{"formula": "Ag2Cu7", "sg": "P-31m", "xc": "PBEsol", "formation energy [eV per atom]": 0.1}
{"formula": "VSn2Se6", "sg": "R-3", "case": "2D slab, layer count 1", "xc": "TM", "remark": "not the ground state; doubtful: it includes the strain energy of another functional's geometry", "formation energy [eV per atom]": -0.4}